r2SCAN predicts that Ni6GaGe [P4/mmm] has an occupation n_3d per Ni atom of 8.8, a normalized first moment of the occupied Ni 3d projected density of states about EF of -2.02 eV, an occupation n_4s per Ga atom of 1.3, a normalized first moment of the occupied Ga 4s projected density of states about EF of -7.44 eV, an occupation n_4p per Ga atom of 2.5 and a normalized first moment of the occupied Ga 4p projected density of states about EF of -4.38 eV.
r2SCAN+rVV10 gives B1 SrTe a shortest Sr–Te distance of 3.33 angstrom.
r2SCAN gives Y8CuSe7 [Fm-3m] a ⟨V_Bader⟩(Y) of 16.3 Å³, a ⟨V_Bader⟩(Cu) of 31.0 Å³ and a ⟨V_Bader⟩(Se) of 32.0 Å³.
r2SCAN gives Zr8Fe2Zn [C2/m] a ΔHf of 0.01 eV per atom.